- Cd5Hg3Te8 (P-4), neutral Cd vacancy (site 2 of 4), 32-atom cell, from the pure elements: r²SCAN+rVV10 formation energy 2.55 eV
- FeTi2O5 (Cmcm), neutral O interstitial, 48-atom cell: TASK net spin moment of the cell 26 μB, largest spin moment on one atom 4.042 μB
- η2-AlCu: HSE (remark: doubtful) density of states within about 0.4 eV of the Fermi level 0.157 states/eV per atom
- Cu5Pd3 (Cmmm), neutral point defect V_Cu (site 3 of 3), 32-atom cell, Pd-rich: r²SCAN formation energy 1.05 eV
- BaMgBiH (P4/nmm), (100) surface, 4.7 Å film: HISS electron affinity 1.75 eV
- Bi4SbSc5 (Immm), neutral point defect V_Bi (site 2 of 2), 30-atom cell: r²SCAN+SOC density of states within about 0.4 eV of the Fermi level 0.316 states/eV per atom
- Cu2SnTe3 (Cm), Se substituting for Te (next to 3 Cu and 1 Sn), 1 in 15: mBEEF (remark: doubtful: it includes the strain energy of another functional's geometry) substitution energy -0.05 eV
- velikite (Cu2HgS4Sn), point defect Mo_Hg, 1 in 4: rMS-RPBEl (remark: doubtful: the moment doesn't fit the electron count, so bands are partly filled on this k-mesh) net spin moment of the cell 1.103 μB, largest spin moment on one atom 0.819 μB
- SSeW (P-6m2): r²SCAN+D3(BJ) lattice constant a 3.231 Å, lattice constant c 12.74 Å
- HgMg2Te4Zn(11-20) (P3m1), 6.7 Å film: HSEsol electron affinity 3.42 eV
- Cs2Ge2Hg3S8 (P-1), neutral point defect V_Ge, 30-atom cell: HSE theoretical widest gap near the Fermi level 2.400 eV, theoretical gap between filled and empty levels 2.400 eV
- AsLaRu2Si(100) (I4mm), 8.4 Å film: GGA-PBEsol surface energy 1.92 J/m2
- Ag5O6Pb2 (P-31m), neutral point defect He_i, 39-atom cell: r²SCAN density of states within about 0.4 eV of the Fermi level 0.093 states/eV per atom
- GaInLa3 (Fmmm): PET-MAD-S 1.6 (machine-learned potential) formation energy -0.57 eV/atom
- GaPt2Ti (Pmmn), point defect Ge_Ga, 1 in 8: mBEEF (remark: doubtful: it includes the strain energy of another functional's geometry) substitution energy 0.67 eV
- rock-salt CHf (Fm-3m), point defect Ag_Hf, 1 in 16: GGA-PBEsol density of states within about 0.4 eV of the Fermi level 0.206 states/eV per atom